Computed values

We ran r2SCAN on Pt4ZnAlSi in P4/mmm and found that its volume per atom is 14.8 Å³ per atom.
We ran HSE06 on Lu4N2Se3 in C2/m and found that its calculated band gap Eg is 2.28 eV.
We ran r2SCAN on PdH in P63/mmc and found that its calculated density is 10.30 g/cc, its ΔE vs. competing phases is 72 meV per atom and its Fermi-level density of states is 0.25 per eV per atom.
We ran r2SCAN on NaVWO6 in R3 and found that its volume per atom is 12.0 Å³ per atom.
When Ti2VAu in P42/mmc is calculated with LDA, the heat of formation is -0.32 eV atom⁻¹.
We ran r2SCAN+rVV10 on KAg2PS4 in I-42m and found that its magnetic moment is 0.00 Bohr magnetons per atom.
We ran HSE06 on TlVO2F2 in Amm2 and found that its calculated smallest direct gap is 4.45 eV and its calculated SOC-corrected band gap is 3.42 eV.
When Mg3In in Fm-3m is calculated with PBEsol, harmonic, the softest optical mode frequency at q = 0 in GGA-PBEsol (negative if unstable) is 117 cm-1, the PBEsol wavenumber of the highest mode at q = 0 with no LO-TO correction is 224 cm-1, the lowest cell-doubling zone-boundary phonon frequency from PBEsol (imaginary frequencies given as negative) is -50 cm-1, the frequency of the strongest phonon instability calculated with PBEsol (imaginary shown as negative, 0 if no mode is unstable) is -50 cm-1 and the maximum phonon frequency (PBEsol) is 246 cm-1.
When MgCo2B2 in I4/mmm is calculated with r2SCAN, the volume per atom is 9.6 Å³ per atom.
We ran r2SCAN on Sr2YVO6 in P21/c and found that its magnetic moment is 0.00 Bohr magnetons per atom.
When Tl2MnVI6 in Fm-3m is calculated with r2SCAN+rVV10, the volume per atom is 35.9 Å³ per atom.
We ran r2SCAN on La2BiO4Br in P4mm (remark: without LO-TO splitting) and found that its highest-frequency Γ mode without LO–TO splitting is 515 cm-1.
We ran r2SCAN+rVV10 on Na3AuS2 in R-3c and found that its calculated density is 4.02 g/cc, its ΔE vs. competing phases is -19 meV per atom and its cohesive energy Ec is 3.26 eV atom⁻¹.
When Rb2KBiBr6 in Fm-3m is calculated with HSE06, the calculated smallest direct gap is 4.29 eV.
We ran PET-OMAD, anharmonic (SCPH) (on a structure that the potential relaxed and DFT didn't) on NaBiCu2Cl6 in R-3 (temperature: 300) and found that its minimum static SCPH frequency in the supercell at room temperature with a machine-learning interatomic potential is 18 cm-1, its static-limit frequency of the lowest-lying mode that doubles the unit cell, from SCPH at room temperature with a machine-learned force field is 21 cm-1, its lowest static optical phonon frequency at Γ, if that mode is polar (SCPH, ML potential, 300 K) is 35 cm-1, its anharmonicity measure σ^A at room temperature (SCPH, MLIP) is 0.42, its MLIP-based SCPH lattice vibrational free energy at room temperature is -52.4 meV per atom and its minimum T with no imaginary phonon modes (SCPH + MLIP) is 0.0 K.
We ran HSE06 on Tl2Se3(PF6)2 in P1 and found that its calculated band gap Eg is 2.51 eV.